{"formula": "wurtzite AlN", "sg": "P63mc", "case": "Pt on Al's site, charge -3, Pt relaxed off the site, no free-carrier scattering, 1e20 defects/cm³, averaged over directions", "xc": "r2SCAN + T-matrix and Boltzmann transport", "remark": "this method missed its lab check on dopants that give free carriers; the defect's scattering is probably a little low", "κL reduction at 300 K [%]": 78, "Δ(1/κ) at 300 K [m K/kW]": 10}
{"formula": "rhombohedral GaInO4Zn", "sg": "R3m, no. 160", "case": "Li(i) defect, ordered approximant, 1e20 defects/cc, each with charge +1, excl. free-carrier scattering, directional avg.", "xc": "r2SCAN + T-matrix and Boltzmann transport", "remark": "this method missed its lab check on dopants that give free carriers; the defect's scattering is probably a little low; the real, disordered material conducts heat much less well; probably a little high, from the phonon mesh", "κL reduction at 300 K [%]": 13, "Δ(1/κ) at 300 K [m K/kW]": 5.9}
{"formula": "3C-CSi", "sg": "F-43m, no. 216", "case": "Mo(Si) defect, neutral charge state, spin moment 2 μB, defect density 1×10²⁰ cm⁻³", "xc": "r2SCAN + T-matrix and Boltzmann transport", "remark": "this method missed its lab check; leaves out scattering by the defect's spin or reorientation; may not be converged in the phonon mesh", "κL reduction at 300 K [%]": 56, "Δ(1/κ) at 300 K [m K/kW]": 2.6}
{"formula": "wurtzite GaN", "sg": "P63mc, no. 186", "case": "Pb(Ga) defect, q = +1, defect density 1×10²⁰ cm⁻³, without phonon-carrier scattering, orientational average", "xc": "HSE06 (partly with r2SCAN force constants) + T-matrix and Boltzmann transport", "remark": "the same calculation in r2SCAN missed its lab check on dopants that give free carriers; the defect's scattering is probably a little low; from a small supercell, whose images affect the defect strongly", "κL reduction at 300 K [%]": 58, "Δ(1/κ) at 300 K [m K/kW]": 5.8}